DFT results

Calculations on Ni7Al (#139) with GGA-PBEsol yield an isotropic aggregate V_S of 3.429 km s⁻¹ and a Debye temperature from elastic wave velocities of 518.7 K.
With HSE, we obtain for the (10-10) surface of Ti6In2O (P-3m1) (5.1 Å film) a theoretical bandgap energy of 0.0 eV.
With GGA-PBEsol, we obtain for MgEr2 (#139) a magnetic moment per atom of 1.5 μ_B/atom.
With optPBE-vdW, we obtain for a neutral vacant C site in Ti6CN (#163) (48-atom cell) (remark: doubtful: the average over energy may be far from the value at the Fermi level itself, and can even change the other way) a DOS within ~0.4 eV of E_F of 0.994 states/eV per atom.
With PET-OMAD-S (machine-learned potential), we obtain for a neutral Pt-on-Pd antisite defect (site 2 of 2) in PtPd3Te8 (#12) (36-atom cell, from the pure elements) a formation energy of -0.1 eV.
Calculations on Cr4FeIr4 (#44) with mBEEF (remark: doubtful: it includes the strain energy of another functional's geometry) yield an energy of mixing ΔE_mix (reference states: Fe5Ir4 and Cr5Ir4, both in space group I4/mmm) of 46.86 meV atom⁻¹.
Calculations on a neutral Ge-on-Sn antisite defect in SnGe2C (#187) (32-atom cell, from the pure elements) with rVV10 (remark: doubtful: it includes the strain energy of another functional's geometry) yield a formation energy of 0.1 eV.
Calculations on a neutral vacant O site in Ba6In2O (#14) (36-atom cell) with HSE yield a DOS within ~0.4 eV of E_F of 0.880 states/eV per atom.
With TASK, we obtain for RbBeCl3(010) surface (#36) (6.9 Å film) a VBM depth below vacuum of 7.1 eV.
With GGA-PBEsol, we obtain for a neutral vacant N site (site 3 of 4) in ordered Hf0.75Zr0.25N (#160) (32-atom cell, from the pure elements) a formation energy of 3.9 eV.
With r²SCAN, we obtain for the (100) surface of Au4In2SnSb (I4/mmm) (5.6 Å film) (remark: doubtful) a DOS within ~0.2 eV of E_F of 0.365 states/eV per atom.
With HSEsol, we obtain for TaAlN2(11-20) surface (#156) (6.2 Å film) a theoretical bandgap energy of 1.0 eV.
With N12, we obtain for the (001) surface of Ir2Si (Pnma) (7.6 Å film) a surface energy per unit area of 2.4 J/m2.
With GGA-PBEsol, we obtain for the neutral Y self-interstitial in Y4Sb3S (#65) (32-atom cell, from the pure elements) a formation energy of 3.0 eV.
With GGA-PBEsol, we obtain for Ba2Te2SeS3 (Amm2) a DOS within ~0.4 eV of E_F of 0.197 states/eV per atom and an energy of mixing ΔE_mix (reference states: BaTeSe2 and BaTeS2, both in space group P4mm) of 6.313 meV atom⁻¹.
With AM05, we obtain for HfPd6In (P4/mmm) a DOS within ~0.4 eV of E_F of 0.477 states/eV per atom.